First-principles data

* ordered Cs0.5Rb0.5CaYTe3 (C2/m), 2/2 superlattice: revTPSS (remark: doubtful: it includes the strain energy of another functional's geometry) energy of formation -1.39 eV/atom
* vacancy-ordered double perovskite cesium chlorostannate: PET-OMat-S (machine-learned potential) energy of formation -1.72 eV/atom
* In2Al2P2BiSb (Pm), 3/3 superlattice: MACE-MPA-0 (machine-learned potential) energy of formation -0.10 eV/atom
* SnPbSSe (Pm), 2/2 superlattice: MS2 (remark: doubtful: it includes the strain energy of another functional's geometry) energy of formation -0.44 eV/atom
* TaSbNb2C2S2 (Pmm2), 1/1 superlattice: DFT-PBEsol energy of formation -0.38 eV/atom
* Cu2InSb (Pmn21): DFT-PBEsol energy of formation 0.09 eV/atom
* Li4Hf2TaV (Pmm2), 1/1 superlattice: DFT-PBE (remark: doubtful: it includes the strain energy of another functional's geometry) energy of formation 0.40 eV/atom
* Ta2NbVC2 (P3m1), 2/2 superlattice: revPBE energy of formation -0.58 eV/atom